[PBEsol] GaCdZr₄ in I422 (remark: without LO-TO splitting): top optical phonon = 261 cm⁻¹
[PBEsol] GaNa₃P₂O₈ in C2/m, at the lattice parameters of Na₃InP₂O₈: theoretical smallest direct gap = 3.814 eV
[PBEsol] matlockite-type bismuthyl bromide: lowest optical phonon at the zone centre (negative if imaginary) = 65.28 cm⁻¹
[TASK] SnSrS₂ in Cm: hole mass (harmonic mean over directions) = 0.194 m_e